DFT results

## α-cristobalite SiO2(101) with single silanols (one OH per surface Si) at 4.9 per nm², reaction O-MoOCl3* + H2O → O-MoCl3(OH)2* (addition across a double bond; following O-H* + MoOCl4 → O-MoOCl3* + HCl; the grafted Mo is bonded to one O of the surface), 1.63 nm² slab cell
r2SCAN+rVV10 results
Bader charge on the reacting Mo atom in the transition state: 2.59 e
Bader charge on the reacting H atom in the transition state: 0.64 e